DFT results

Task: estimate the LAK ΔSCF on r2SCAN geometries result for an In atom (with a share of the trapped electrons; neighbours O at 1.99, 2.20 and 2.21 Å; nearest metal Zn at 2.53 Å; 4.02 Å from the defect) at interstitial H (charge -1; as a hydroxyl; nearest metals Zn at 2.1 Å, Ga at 2.3 Å, Ga at 2.5 Å, In at 2.9 Å and In at 3.2 Å) in InGaZnO4 (amorphous, quench rate = 270 K/ps) (remark: not checked against measurements; a learned potential made the glass; metals trap two of the electrons, and in HSE06 such forms are almost never as stable as charge +1; includes a lasting rearrangement of the glass; without the cell's charged background, about 0.2 eV higher per unit of positive charge).
Answer: ΔE_B(In 3d) with respect to the pristine-film In average -0.10 eV